orthorhombic TaCo6Si5 in Cmmm, no. 65, P = 6 GPa by r2SCAN → N(E) within ~0.4 eV of EF 0.627 states/eV per atom
VPdPt in Fddd by PBEsol → N(E) within ~0.4 eV of EF 0.765 states/eV per atom, energy relative to the Pmmm ordering -8.527 meV per atom